[PBEsol] Li5PS (P4/mmm, #123): elastic Debye temperature θD = 656.1 K
[HSE06] intermetallic Ni2Cu4Al (R3m, #160), -2.4% biaxial strain in (0001), no Poisson relaxation: near-Fermi-level density of states (DOS, window half-width ≈ 0.2 eV) = 0.265 states/eV per atom
[PBEsol] TiCo2PdSi5 (titanium cobalt palladium silicide) (P3m1, #156): formation enthalpy = -0.54 eV per atom
[evGW0@r2SCAN] MgSnO2 (magnesium tin oxide) (Imma, #74), using the CdSnO2 cell parameters: computed bandgap = 3.08 eV